Calculated properties

Within r2SCAN on HSE06 geometries, the Sc_Si-As_Si complex in 4H-SiC (4H polytype, charge +1, spin 1/2, on the hexagonal site of Si and the quasi-cubic site of Si, about Cs symmetry, nucleus: Si with 4 C at 1.86 to 1.88 Å, 1.86 Å from the atom with the most spin, mean of 2 alike) (remark: the isotropic part lacks core polarization) is found to have a ²⁹Si isotropic hf coupling (A_xx + A_yy + A_zz)/3 of 25.5 MHz and a b(²⁹Si) (A∥ = a + 2b) of 0.87 MHz.
Within HSE06 on r2SCAN geometries, an O atom (of a hydroxyl; neighbours Ga at 1.97 Å (which has 4 O), In at 2.16 Å (5 O), Zn at 2.35 Å (5 O); H at 0.994 Å; 0.99 Å from the defect) at interstitial H (charge +1; as a hydroxyl; nearest metals Ga at 2.3 Å, In at 2.5 Å, Ga at 2.8 Å, In at 2.9 Å and Zn at 3.0 Å) in amorphous phase of In-Ga-Zn-O with 5:1:3 cation stoichiometry (remark: such values missed their lab check; a learned potential made the glass; includes a lasting rearrangement of the glass; the sign means little, as η is near 1) is found to have a ¹⁷O C_Q of 3.98 MHz and a quadrupolar asymmetry parameter η_Q of 0.91.
Within PBEsol on HSE06 geometries, a Si dangling bond (backed by two Ge and one Si) with added S (charge -1; 0.2 Å into the Si0.75Ge0.25 from the Si0.75Ge0.25/SiO2 interface at the channel's lower face; nearest its centre are S at 1.1 Å, Si at 1.1 Å and Si at 2.5 Å) in a stack of HfO₂/SiO₂/strained-Si₀.₇₅Ge₀.₂₅(001) stack (Si in-plane lattice parameter) (remark: atoms' shifts narrowly missed their lab check; one small model of the interface; the alloy is an ordered stand-in) is found to have a defect-induced O 1s BE shift in the initial-state approximation (one atom, 3.3 Å from the defect center) of -0.36 eV, a defect-induced chemical shift of the oxygen 1s binding energy (initial state, one atom, lower-valued of 2 environments at 3.5 Å from the defect centre) of -0.23 eV, a defect-induced initial-state O 1s binding-energy shift for one atom 3.5 Å from the defect center (higher-valued of 2 site types at that distance) of 0.04 eV, a defect-induced O 1s BE shift in the initial-state approximation (one atom, 3.6 Å from the defect center) of 0.12 eV, a defect-induced Si 2p BE shift in the initial-state approximation (one atom, 3.9 Å from the defect center) of -0.18 eV and a defect-induced O 1s BE shift in the initial-state approximation (one atom, 4.0 Å from the defect center) of 0.03 eV.
An In atom (neighbours O at 2.09, 2.12, 2.21, 2.33 and 2.45 Å; H at 1.85 Å; nearest metal Zn at 3.10 Å; 1.85 Å from the defect) at interstitial H (charge -1; as H on metal; nearest metals In at 1.9 Å, In at 1.9 Å, Zn at 2.3 Å, In at 2.7 Å and Ga at 3.3 Å) in amorphous In-Ga-Zn oxide (In:Ga:Zn = 3:2:1) was studied in HSE06 ΔSCF on r2SCAN geometries (remark: not checked against measurements; a learned potential made the glass; usually not the lowest form at this charge; without the cell's charged background, about 0.2 eV higher per unit of positive charge), where its In 3d core-level binding energy shift relative to the In average in the defect-free film equals 0.33 eV.
A Co atom (bonded to 7 C, and to Si of the surface) of intact adsorbed CoCp(CO)2 on amorphous SiO₂ after drying, with 1.4 free OH/nm² and exposed, strained Si centers (adsorption density 0.69 nm⁻²) was studied in r2SCAN+rVV10 (remark: one small patch, and a learned potential made the glass; the surface is metastable, as it has a lower form; at best metastable, as a reacted form is lower), where its d_min(Co–C) equals 1.73 Å, its Co-C bond length (max) equals 2.11 Å, its r(Co_ads–Si_surf) equals 2.62 Å and its vertical offset Δz from the highest non-H atom of the pre-adsorption surface equals 1.0 Å.
Within a mean-field microkinetic model on optB88-vdW//rev-vdW-DF2 (worse than guessing on published processes), thermal atomic layer deposition of Ru on Ru(0001) from Ru(chd)(CO)₃ and H₂O, with the metal precursor dosed first (doses: 10 Pa for 2 s then 100 Pa for 10 s, with 5 s purges, chd: 1,3-cyclohexadiene) (remark: this model missed its lab check; the model has no sink for the precursor's carbon, so any that stays limits growth; unlimited, CVD-like growth from an endless supply of gas) is found to have a net Ru atom uptake per ALD cycle at 100 °C of 2.5 atoms/nm².
the gas-phase protolysis SiBr(OH)3 + H2O → Si(OH)4 + HBr was studied in transition-state theory with Eckart tunneling on ωB97M-V//ωB97X-D3(BJ) (remark: this method missed its lab check on rates), where its log10 of the high-pressure-limit rate constant (cm³ molecule⁻¹ s⁻¹) at 100 °C equals -21.0, its log10 of the high-pressure-limit rate constant (cm³ molecule⁻¹ s⁻¹) at 200 °C equals -19.6, its log10 of the high-pressure-limit rate constant (cm³ molecule⁻¹ s⁻¹) at 300 °C equals -18.6 and its log10 of the high-pressure-limit rate constant (cm³ molecule⁻¹ s⁻¹) at 400 °C equals -17.9.
Within HSE, Mg on Ga's site with added H near the interface of amorphous HfO2 on amorphous InGaZnO4 (3.1 Å into the amorphous InGaZnO4 from interface 1) (remark: one site in one model; this method missed its lab check) is found to have a 17O isotropic hyperfine interaction at the main spin-bearing atom, charge state +1 of -46.8 MHz.
Within HSE06 on r2SCAN geometries, an O atom (bonded to 3 In and 1 Zn; 3.06 Å from the defect) at an O vacancy (charge +2; the missing O was bonded to 1 In and 3 Zn; nearest metals Zn at 1.8 Å, In at 2.5 Å, Zn at 2.5 Å, Zn at 2.6 Å and In at 3.3 Å) in In-Zn-O in the amorphous phase (In:Zn at. ratio 1:2) (remark: such values missed their lab check; a learned potential made the glass; includes a lasting rearrangement of the glass) is found to have a ¹⁷O C_Q of -2.55 MHz.
Within PW6B95-D3(BJ)//ωB97X-D3(BJ), the gas-phase abstraction Ir(Me-amd)(CO)2 + CH3 → Ir(CH3NC(CH3)NCH2)(CO)2 + CH4 (Me-amd: N,N'-dimethylacetamidinate) (remark: the same calculation in ωB97M-V missed its lab check on activation energies) is found to have a Δ‡H at 298 K (doublet PES, referenced to separated reactants) of 19.7 kJ/mol.
Within PBEsol on r2SCAN geometries, Si on Zr's site (3.2 Å into the orthorhombic Hf0.5Zr0.5O2 from the electrode's outer plane that the polarization points away from; nearest its centre are Si at 0.0 Å, O at 1.6 Å and O at 1.6 Å) in a stack of orthorhombic Hf0.5Zr0.5O2 between TiN(111) electrodes with 5.6 more O per nm² (remark: atoms' shifts narrowly missed their lab check; one small model of the interface; the oxide has a head-to-head domain wall) is found to have a defect-induced O 1s BE shift in the initial-state approximation (one atom, 3.4 Å from the defect center) of 0.04 eV, a defect-induced O 1s BE shift without final-state effects (mean of 2 atoms 3.5 Å from the defect center, lower signed value of the 2 site types there) of -0.03 eV and a defect-induced initial-state O 1s binding-energy shift for one atom 3.5 Å from the defect center (higher-valued of 2 site types at that distance) of 0.02 eV.
a free-standing (100) slab of polar orthorhombic (Pca21) Hf₀.₅Zr₀.₅O₂ with 4 cation layers (polar along c, Hf and Zr ordered in alternate layers, after adsorption of 2 H₂O on each face of the 26 Å² cell) was studied in HSE06 on r2SCAN+rVV10 geometries (remark: not checked against measurements; sensitive to the arrangement of H), where its vacuum level of the positively polarized surface relative to the negatively polarized surface equals -0.26 eV.
Within DD-PBE0 on HSE06 geometries, vanadium (V, which isn't a vacancy) on Zr's site in monoclinic ZrO2 (P21/c) (charge -2, spin 3/2, about C1 symmetry, nucleus: O with 3 Zr at 2.08 to 2.15 Å, 2.71 Å from the atom with the most spin) is found to have an isotropic hyperfine parameter a for ¹⁷O of -7.00 MHz, an anisotropic ¹⁷O hyperfine coupling constant b (A∥ = a + 2b) of -1.00 MHz, a nuclear quadrupole coupling constant of ¹⁷O of 1.80 MHz and a local spin population from Voronoi analysis of 0.028 electrons.
Within rev-vdW-DF2, HiPr-amd adsorbed on Ni/Si-terminated NiSi(010) (axes b < a < c) (HiPr-amd: N,N'-diisopropylacetamidine) is found to have a nearest-neighbour C_ads–Si_surf distance of 1.97 Å, a nearest-neighbour N_ads–Si_surf distance of 1.76 Å, a nearest-neighbour N_ads–Ni_surf distance of 2.07 Å, a longest C-C bond length in the adsorbate of 1.53 Å and a maximum C–N bond distance in the adsorbate of 1.56 Å.
Within r2SCAN+rVV10, the band of the bend of OH bonded to Al and In (the higher in wavenumber of 2 such; one mode per cell) at the reacting site after the step O-AlCl2* + H2O → O-AlCl(OH)* + HCl (earlier: AlCl3 monomer binds at O-H and loses Cl as HCl) on amorphous InGaZnO4 with 6.9 OH per nm² (1.2 nm² cell) (remark: not checked against measurements; one small patch, and a learned potential made the glass; noisy force constants; the product may have lower forms) is found to have an I_IR per cell (E ⊥ surface) of 6.0 km/mol.
Within r2SCAN+rVV10 on rescaled PBEsol geometries, a kink on the close-packed B-type step (triangular microfacet) on the (111) surface of Pt (No. 225) (from the unreconstructed (17 19 9) vicinal surface, kink spacing 12.5 Å, terrace width 8.0 Å) (remark: this method missed its lab check; not converged with the slab's thickness or the k-mesh) is found to have a kink energy of 315 meV, an average thermal kink spacing estimated at 25 °C for non-interacting kinks of 29000 nm, an average thermal kink spacing estimated at 200 °C for non-interacting kinks of 310 nm and an average thermal kink spacing estimated at 400 °C for non-interacting kinks of 32 nm.